Simulation summary

Ta5NbC2N4 (Amm2) | PBEsol | lowest optical phonon at the zone centre (negative if imaginary): 137.0 cm⁻¹ | electron-phonon coupling constant λ: 0.343 | electrons' mean free path at 300 K: 8.533 nm